With transition-state theory on PBEsol with r²SCAN+rVV10's prefactor, we obtain for Ti_1 on Al(100) (remark: the same calculation in r2SCAN+rVV10 missed its lab check on barriers; functionals disagree on its spin; the prefactor is assumed, and may be tenfold off) a site-exchange rate per path with a top-layer atom, 25 °C of 2.2e+09 s⁻¹, a site-exchange rate per path with a top-layer atom, 100 °C of 1e+10 s⁻¹, a site-exchange rate per path with a top-layer atom, 250 °C of 5.7e+10 s⁻¹ and a site-exchange rate per path with a top-layer atom, 400 °C of 1.5e+11 s⁻¹.

Calculations on a single Co adatom on Ta(110) with Ru in a quarter of its top layer with transition-state theory on RPBE with r²SCAN+rVV10's prefactor (remark: not checked against measurements; may be too low, as the atom has already sunk at this saddle; the added element's arrangement is assumed; the prefactor is assumed, and may be tenfold off) yield a site-exchange rate per path with a top-layer atom, 25 °C of 23 s⁻¹, a site-exchange rate per path with a top-layer atom, 100 °C of 4200 s⁻¹, a site-exchange rate per path with a top-layer atom, 250 °C of 1.5e+06 s⁻¹ and a site-exchange rate per path with a top-layer atom, 400 °C of 4e+07 s⁻¹.

Calculations on a single W adatom on Cu(111) with In in a quarter of its top layer with transition-state theory on PBEsol with r²SCAN+rVV10's prefactor (remark: not checked against measurements; the adatom is metastable, as it's lower once it enters or rearranges the surface; functionals disagree on its spin; the added element's arrangement is assumed; the prefactor is assumed, and may be tenfold off) yield a site-exchange rate per path with a top-layer atom, 25 °C of 0.0087 s⁻¹, a site-exchange rate per path with a top-layer atom, 100 °C of 6.6 s⁻¹, a site-exchange rate per path with a top-layer atom, 250 °C of 13000 s⁻¹ and a site-exchange rate per path with a top-layer atom, 400 °C of 820000 s⁻¹.

Calculations on an individual Mo adatom on Au(111) at +3% (tensile) in-plane biaxial strain with transition-state theory on r²SCAN+rVV10 (remark: not checked against measurements; the adatom is metastable, as it's lower once it enters or rearranges the surface; a lower route may have been missed; functionals disagree on its spin; the prefactor is assumed, and may be tenfold off) yield a site-exchange rate per path with a top-layer atom, 25 °C of 9.8e+06 s⁻¹, a site-exchange rate per path with a top-layer atom, 100 °C of 1.2e+08 s⁻¹, a site-exchange rate per path with a top-layer atom, 250 °C of 2e+09 s⁻¹ and a site-exchange rate per path with a top-layer atom, 400 °C of 9.7e+09 s⁻¹.

Calculations on a single W adatom on Pt(111) under 3% of biaxial compression with transition-state theory on RPBE (remark: not checked against measurements; the prefactor is assumed, and may be tenfold off) yield a site-exchange rate per path with a top-layer atom, 25 °C of 39 s⁻¹, a site-exchange rate per path with a top-layer atom, 100 °C of 8600 s⁻¹, a site-exchange rate per path with a top-layer atom, 250 °C of 4.5e+06 s⁻¹ and a site-exchange rate per path with a top-layer atom, 400 °C of 1.5e+08 s⁻¹.